First-principles data

Crystal; Space group; Case; Functional; Remark; E_surf [J/m²]
Sc2Mg2O; Fd-3m, no. 227; (111)-oriented surface; r²SCAN+rVV10; -; 1.04
Ga2OCl4; P-1; (11-1) surface; r²SCAN+rVV10; perhaps lowered by a distortion; 0.19
HfTeSe; P63mc, no. 186; (0001)-oriented surface; r²SCAN+rVV10; -; 0.15
HfZrB4; P6/mmm; (11-24) surface; r²SCAN; -; 3.14
CaGa3AlThN6; P1, no. 1; (110)-oriented surface; GGA-PBEsol; -; 1.27
TaBeB; I-4m2, no. 119; (114)-oriented surface; r²SCAN; -; 3.55
ordered GaSb0.5As0.5; Pmn21, no. 31; (010)-oriented surface; r²SCAN+rVV10; -; 0.71
Rb2Mo3O9(TeO3); R3; (0001) surface; r²SCAN; -; 0.27
Hf2ZnGe2As2; P-4m2, no. 115; (001)-oriented surface; r²SCAN; -; 1.01
scandium disilicate; P43212, no. 96; (101)-oriented surface; r²SCAN+rVV10; -; 1.43
Ac3NbO7; Cmm2, no. 35; (010)-oriented surface; r²SCAN; -; 1.13
Cu(CO2)(BF4); C2, no. 5; (130)-oriented surface; r²SCAN+U+rVV10; -; 0.15